Calculated properties

L11 PtAg in R$\bar{3}$m / MS2 / DOS near E$_{F}$ (about ±0.4 eV) 0.427 states/eV per atom